Calculations on CsAlGeO4 (Pmma) with r²SCAN yield a net magnetic moment of 0.00 μB per atom.
Calculations on Ba2BiTaO6 (R-3) with HSEsol yield a net magnetic moment of 0.00 μB per atom.
With r2SCAN+rVV10, we obtain for Ba2BiO (I4/mcm) a net magnetic moment of 0.00 μB per atom.
Calculations on Mn8CoNiPt6 (P42/mcm) with r²SCAN yield a net magnetic moment of 0.34 μB per atom.